Computed values

## SnO2 (amorphous), reaction Sn-O + HBr → Sn-Br + H-O of one molecule with one Sn-O bond, at the saddle point of the reaction at a single typical 2.05 Å bond, target Sn 6-fold coordinated by O, leaving O 3-fold by Sn at 102° and 130° to the bond
r2SCAN+rVV10 results
remark: a learned potential made the glass; other bonds change too
q_Bader(attacked Sn): 2.51 e
partial charge (Bader) on the leaving O: -1.28 e
net Bader charge on the reacting molecule's Br: -0.14 e
Bader charge q(H) of the transferred atom: 0.24 e